Computed values

Compound; Space group; System; Functional; Result; lab value
Ag2Cu3Al3; C2/m; at 6 GPa; WC; mean density of states in a window of roughly ±0.2 eV centred on EF 0.221 states/eV per atom; -
4H-silicon carbide; P63mc; relaxed from P63mc; GGA-PBEsol; E_form -0.3 eV per atom; formation enthalpy -66.6 kJ/mol (4H)
clinopyroxene MgGeO3; C2/c; +2.4% uniaxial strain along [001]; GGA-PBEsol; "harmonic mean of the directional hole effective masses 2.056 m_e; ΔE vs. the undeformed cell 3.710 meV/atom; applied uniaxial stress (σ > 0 for tension) 4.895 GPa"; -
In3AsSb2; P3m1; -; BLYP+D3; E_form -0.2 eV per atom; -